DFT results

crystal; space group; system; functional; remark; result
Cs2MnSnTe4; Fddd, no. 70; (001) surface plane, 6.3 Å thick layer; PBEsol+DMFT; -; theoretical bandgap 1.49 eV
Y3AlO; Pm-3m; neutral O vacancy, 40-atom cell; hybrid DFT (HSE06); -; average DOS within approximately ±0.4 eV of the Fermi level 0.545 states/eV per atom
Mg6VZnO8; P4/mmm, no. 123; Cl_O (next to 2 Mg, 2 V and 2 Zn), doped with 6.25% chlorine; B1WC; doubtful: the moment doesn't fit the electron count, so bands are partly filled on this k-mesh; "theoretical width of the largest electronic gap close to EF 2.053 eV; theoretical energy gap between occupied and unoccupied states 0.000 eV; total magnetization of the cell 6.5 μ_B; largest local magnetic moment (spin contribution) 2.750 μ_B"
Mg2PtPd3; Cmmm, no. 65; -; r²SCAN+SOC; -; volume per atom 15.4 Å³/atom
ordered Hf0.4Zr0.6C; C2/m, no. 12; (100) surface plane, 19.0 Å thick layer; DFT (PBEsol); -; workfunction 3.63 eV
VFeGa; I4mm, no. 107; (110) surface plane, 10.0 Å thick layer; r²SCAN+rVV10; -; workfunction 4.79 eV
Rb2Ag2ZrSe2Te2; C2, no. 5; Se_Ag^{×} (site 2 of 2), simulation box of 36 atoms; r²SCAN+rVV10; -; "total magnetization of the cell 1 μ_B; largest local magnetic moment (spin contribution) 0.142 μ_B"
Ba2RuInO6; Fm-3m; Cd substituting for In, 1 in 4; PBEsol+SOC; not the ground state; "total magnetization of the cell 10.94 μ_B; largest local magnetic moment (spin contribution) 1.855 μ_B; largest magnitude of the atomic orbital moment μL 0.101 μ_B"
CuSbTe; Pnma; (110) surface, 8.2 Å film; HSEsol; -; conduction band minimum below the vacuum level 4.26 eV
YScCSe; R3m, no. 160; (11-20) surface plane, 8.9 Å thick layer; HISS; doubtful: it includes the strain energy of another functional's geometry; surface energy 1.40 J/m²
Mn3Al10; P63/mmc, no. 194; Zn_Mn, 1/6 substitution; HSE03; doubtful; total magnetization of the cell 15.65 μ_B
ScZnIn2; Cmcm, no. 63; (001) surface plane, 12.4 Å thick layer; hybrid DFT (HSE06); -; theoretical bandgap 0.00 eV
Rb2PtBr2I4; I4/mmm; neutral Br interstitial, 36-atom cell; DFT (r2SCAN); doubtful; "total magnetization of the cell 1 μ_B; largest local magnetic moment (spin contribution) 0.396 μ_B"
NbWS3Se; Pm; sheet, 1 layer; HSE06+D3(BJ); -; theoretical bandgap 0.00 eV
Mg2TiPd9; P4/mmm, no. 123; Ti_Pd^{×} (site 1 of 4), supercell size: 48 atoms, reference: pure elements; TM; doubtful: it includes the strain energy of another functional's geometry; ΔEf -0.58 eV
Ta5Ru6Pt; Immm; -; hybrid DFT (HSE06); -; average DOS within approximately ±0.4 eV of the Fermi level 0.350 states/eV per atom
PdNiGeSi; Pmc21; (010) surface, 11.8 Å film; DFT (PBEsol); -; surface energy 1.86 J/m²
cubic TiAl3; -; (111) surface plane, 6.8 Å thick layer; rev-vdW-DF2; doubtful: it includes the strain energy of another functional's geometry; surface energy 1.23 J/m²
Cu4MnTe4; I-42m, no. 121; (001) surface plane, 5.9 Å thick layer; PBEsol+SOC; -; workfunction 4.53 eV
YAu4Sn; P4/mmm, no. 123; -; hybrid DFT (HSE06); -; average DOS within approximately ±0.2 eV of the Fermi level 0.309 states/eV per atom
RaMn2O3; C2/m, no. 12; O_i^{×}, simulation box of 36 atoms; r²SCAN+rVV10; -; "total magnetization of the cell 0.000 μ_B; largest local magnetic moment (spin contribution) 4.194 μ_B"
BiSbSeTe2; -; Br substituting for Te (next to 3 Bi) in a sheet, 7.14% Br; HSE12s; -; largest local magnetic moment (spin contribution) 0.043 μ_B
Ga2Al10As7PSb4; Cm, no. 8; -; hybrid DFT (HSE06); doubtful: it includes the strain energy of another functional's geometry; formation energy referenced to the P3m1 phases of GaAl5As4Sb2 and GaAl5P4Sb2 3.859 meV per atom
Sc3TaNb2C6; C2/m, no. 12; (010) surface plane, 14.3 Å thick layer; DFT (PBEsol); -; average DOS within approximately ±0.2 eV of the Fermi level 0.255 states/eV per atom